Calculated properties

With PET-OMat-S (machine-learned potential), we obtain for HfTiCu3 (P4mm, tetragonal) a volume of 14.8 Å^3/atom.
Calculations on Mn5Ga2Ge (I-4m2, tetragonal) (+1% isotropic strain within the (001) plane) with HSE12s (remark: not the ground state) yield a theoretical energy gap of 0.00 eV.
Calculations on Pt3TeSe3S2 (Cm, monoclinic) with hybrid DFT (HSE06) yield a theoretical energy gap of 0.00 eV.
Calculations on TaW2SiMo2 (I4/mmm, tetragonal) with HSEsol yield an electronic DOS in a window of about ±0.4 eV centered on the Fermi energy of 0.535 states/eV per atom.
Calculations on IrAg7 (Fm-3m, cubic) (at 3 GPa) with optB86b-vdW yield an electronic DOS in a window of about ±0.2 eV centered on the Fermi energy of 0.401 states/eV per atom.
With WC, we obtain for ScPt5Sb (P4/mmm, tetragonal) an electronic DOS in a window of about ±0.2 eV centered on the Fermi energy of 0.170 states/eV per atom.
Calculations on YAgSe2 (C2/m) with DD-RSH-CAM yield a theoretical energy gap of 2.88 eV.
With HSE06+D3(BJ), we obtain for C6H10N2O4 (Ibam) (at 1.5 GPa) a wavenumber of the lowest-lying optical phonon at the Brillouin zone centre (negative if imaginary) of 73.24 cm⁻¹.